DFT results

Calculations on the (10-11) surface of Nb<sub>7</sub>Mn<sub>6</sub> (space group R-3m, No. 166) (12.6 Å thick film) with GGA-PBEsol (remark: doubtful: two programs disagree under PBEsol) yield a net spin moment of 0.51 μB/atom.
Calculations on the (100) surface of RuCo<sub>2</sub>Ni<sub>3</sub>Al<sub>6</sub> (space group P2/m, No. 10) (18.1 Å thick film) with r²SCAN yield a net spin moment of 0.11 μB/atom.
Calculations on the (100) surface of ScMnRuSi<sub>2</sub> (space group I-4m2, No. 119) (3.9 Å thick film) with r²SCAN yield a net spin moment of 0.86 μB/atom.
With LDA, we obtain for a (001) film of YMnGe (about 14 Å thick (on the ordered crystal's own axes), with La for the outermost Y) a net spin moment of 0.67 μB/atom.
Calculations on the (10-10) surface of Hf<sub>2</sub>CrB<sub>6</sub> (space group P6/mmm, No. 191) (4.6 Å thick film) with HSE yield a net spin moment of 0.25 μB/atom.
Calculations on the (110) surface of TaMnFeSn (space group F-43m) (12.9 Å film) with r2SCAN+rVV10 yield a net spin moment of 1.18 μB/atom.
With PBEsol+SOC, we obtain for the (100) surface of ZrCoSi<sub>3</sub> (space group Cmmm, No. 65) (3.8 Å thick film) a net spin moment of 0.16 μB/atom.
With r²SCAN, we obtain for the (001) surface of LaFeF<sub>6</sub> (space group Fm-3m, No. 225) (8.5 Å thick film) a net spin moment of 0.62 μB/atom.
Calculations on a 2D form of ordered VSnS<sub>1.5</sub>Se<sub>2.5</sub> (space group Cm, No. 8) (1 ML) with HSE12s yield a net spin moment of 0.23 μB/atom.
Calculations on a (110) film of Hf3MoRu2 (about 11 Å thick, with Fe for the outermost Ru) with GGA-PBEsol (remark: doubtful) yield a net spin moment of 0.15 μB/atom.
With r²SCAN, we obtain for a (11-20) film of IrCo2Ni (about 8 Å thick, with Ru for the outermost Co) (remark: doubtful: this method may have relaxed the cell to another structure than the given one) a net spin moment of 1.29 μB/atom.
With HSE, we obtain for the (010) surface of MnFe<sub>4</sub>Ni (space group Amm2, No. 38) (7.1 Å thick film) a net spin moment of 2.82 μB/atom.